First-principles data

Calculations on the (10-10) intermetallic Zr2IrAl3 surface [No. 194] with DFT-r2SCAN yield a work function φ of 3.68 eV.
Calculations on the (0001) surface of Ti2TlC [P63/mmc] with DFT-PBEsol yield a work function φ of 4.43 eV.
With DFT-r2SCAN, we obtain for the (11-20) Nb5Ge3C surface [No. 193] a work function φ of 4.50 eV.
Calculations on the (021) intermetallic Tb2NiRh2 surface [No. 64] (NM calculation) with DFT-r2SCAN yield a work function φ of 2.62 eV.